Formula & Theory & Specific interfacial energy [J/m2] \\
\hline
film of PtGe on β-Ga$_2$O$_3$(100) & DFT (r2SCAN) & 1.77 \\